With PBEsol ΔSCF on r2SCAN geometries, we obtain for the Te(Si)–O(i) center in Si (charge 0, atom: Te with 4 Si at 2.60 to 2.69 Å and 1 O at 3.05 Å, part of the defect) (remark: such values missed their lab check, which had only other elements; one k-point can split like atoms by about 0.3 eV; less sure, as charge may have moved towards the hole) a core-level Te 3d binding-energy shift (relative to Te on Si's site at charge +2) of -1.19 eV.